Calculated properties

r2SCAN run on ZrNbO₄(010) surface (space group C2/m), top layer ZrNbO₄, then ZrNbO₄ finished: specific surface energy = 0.93 J m-2
r2SCAN+rVV10 run on ThNI(001) surface (space group P4/nmm), top layer I, then Th finished: specific surface energy = 0.15 J m-2
r2SCAN run on BaPd (space group Cmcm), (001) surface, ending in half a plane of BaPd over BaPd finished: specific surface energy = 0.71 J m-2
r2SCAN+U+rVV10 run on CdI2-type CoBr₂(10-10) surface, top layer Br, then Co finished: specific surface energy = 0.35 J m-2
r2SCAN run on UFe₈Al₄(110) surface (space group I4/mmm), top layer a half-occupied layer of Fe, then 2 Al finished: specific surface energy = 1.98 J m-2
r2SCAN+U run on NiMoO4 (space group Cmcm), (011) surface, ending in 3 O over O finished: specific surface energy = 0.55 J m-2
r2SCAN run on Hf3TaC4 (space group R-3m), (01-18) surface, ending in Hf3TaC4 over Hf3TaC4 finished: specific surface energy = 1.76 J m-2
r2SCAN run on Bi2Ge2O7 (space group C2/m), (001) surface, ending in half a plane of Bi over 3 O finished: specific surface energy = 0.49 J m-2
r2SCAN run on Ni(10-11) surface (space group P6₃/mmc), top layer a half-occupied layer of Ni, then Ni and Ni finished: specific surface energy = 2.31 J m-2; vs expt.: Ni (Fm-3m): mean surface energy = 1.81 J/m² (solid at melting point)
r2SCAN+rVV10 run on AgIn3As2Te2 (space group P-4m2), (001) surface, ending in half a plane of Ag over Te finished: specific surface energy = 0.32 J m-2
r2SCAN run on Ba₄HfRu₃O₁₂(10-11) surface (space group R-3m), top layer a half-occupied layer of Hf, then Ba finished: specific surface energy = 1.34 J m-2
r2SCAN run on AgMgAlF6 (space group P-31c), (0001) surface, ending in half a plane of Ag over 3 F finished: specific surface energy = 0.39 J m-2
r2SCAN run on ZrPd₅(010) surface (space group Cmmm), top layer 2 Pd, then ZrPd finished: specific surface energy = 1.42 J m-2
r2SCAN run on Sr6Ge5N2 (space group Pmmn), (011) surface, ending in Sr over Ge finished: specific surface energy = 0.90 J m-2
r2SCAN run on YAgSn₂S₄(100) surface (space group P2/m), top layer a half-occupied layer of YSn, then 2 S finished: specific surface energy = 0.26 J m-2
r2SCAN run on Sc₂O₂Te(103) surface (space group I4/mmm), top layer O, then Sc₂Te finished: specific surface energy = 0.73 J m-2
r2SCAN run on SrMg₄Ag₂(110) surface (space group P4₂/mnm), top layer Ag (out of Mg₂Ag), then 2 Mg (out of Mg₂Ag) and 2 Mg finished: specific surface energy = 0.86 J m-2
r2SCAN run on CaAuZnSi₂(001) surface (space group I-4m2), top layer a half-occupied layer of AuZn, then Si finished: specific surface energy = 1.26 J m-2
r2SCAN+U+rVV10 run on CsNiCl₃(11-20) surface (space group P6₃/mmc), top layer a half-occupied layer of CsNiCl, then Cl finished: specific surface energy = 0.51 J m-2
r2SCAN run on YOF(101) surface (space group Pnma), top layer F, then F finished: specific surface energy = 0.93 J m-2
r2SCAN run on FeNi5 (space group Cmmm), (010) surface, ending in 2 Ni over FeNi finished: specific surface energy = 2.52 J m-2
r2SCAN+U run on Ba₂La₂NiTe₂O₁₂(0001) surface (space group R-3), top layer Ba, then 3 O finished: specific surface energy = 0.51 J m-2
r2SCAN+rVV10 run on Ge₂SbTe₄(20-1) surface (space group C2/m), top layer Te, then Ge finished: specific surface energy = 0.23 J m-2
r2SCAN run on ε-Cu3Sn (space group Cmcm), (110) surface, ending in CuSn over 2 Cu, CuSn and 2 Cu finished: specific surface energy = 1.12 J m-2